formula & space group & system & functional & remark & result \\
\hline
Pd5IrSi3 & I-4m2 & - & hybrid DFT (HSE06) & - & lowest optical phonon at the zone centre (negative if imaginary) 78.86 cm⁻¹ \\
Sn4Fe & P4/mcc & - & MACE-MPA-0 (machine-learned potential) & - & energy of formation 0.06 eV/atom \\
MnWVGe & F-43m & - & MACE-MPA-0 (machine-learned potential) & not the ground state & longitudinal speed of sound in a polycrystal 4.164 km/s; transverse speed of sound in a polycrystal 1.653 km/s; elastic Debye temperature 232.9 K \\
Au3Cu2Ge & Cmmm & - & DFT (PBEsol) & without LO-TO splitting & top optical phonon 168 cm-1 \\
AlCo2Nb2 & Immm & - & hybrid DFT (HSE06) & - & lowest optical phonon at the zone centre (negative if imaginary) 113.4 cm⁻¹ \\
Bi3Cu3Te5Se & Cm & - & DFT (PBEsol) & doubtful: the cells may differ in a second way, such as a distortion that only some of them made, so their differences needn't come from the stated change & volume 26.5 Å³/atom \\
MgHf3N4 & I4/mmm & +1.5% uniaxial strain along [001] & DFT (PBEsol) & - & volume 11.2 Å³/atom \\
NiCoTa2Si2 & R-3m & - & DFT (PBEsol) & - & lowest optical phonon at the zone centre (negative if imaginary) 121.6 cm⁻¹ \\
Sn5C2Ge3 & R3m & - & PET-OMAD-S (machine-learned potential) & - & elastic constant C44 23.42 GPa; Poisson's ratio (Hill average) 0.314; Vickers hardness (empirical estimate) 4.323 GPa; longitudinal speed of sound in a polycrystal 4.185 km/s; transverse speed of sound in a polycrystal 2.178 km/s; elastic Debye temperature 255.2 K \\
BaSn3O4 & P-62c & - & WC & - & calculated smallest direct gap 1.641 eV \\
PbSi4C4Sn & Cm & - & WC & doubtful: it includes the strain energy of another functional's geometry & energy of formation 0.46 eV/atom \\
KRbH2S2O6 & P1 & - & DFT (r2SCAN) & - & volume 14.2 Å³/atom \\
InScC3N6 & Cm & - & DFT (PBEsol) & - & volume 11.2 Å³/atom \\
NiIrFe4Si2 & P-4m2 & - & DFT (r2SCAN) & - & energy of formation -0.33 eV/atom \\
NbVNi6 & P-6m2 & - & DFT (r2SCAN) & - & volume 11.5 Å³/atom \\
Ba2AuAg3Ge4 & P-4m2 & - & PET-OMAD-S (machine-learned potential) & - & shear modulus (Hill average) 23.53 GPa; Young's modulus (Hill average) 63.04 GPa; elastic constant C11 106.5 GPa; elastic constant C12 34.33 GPa; elastic constant C13 53.20 GPa; elastic constant C33 96.21 GPa \\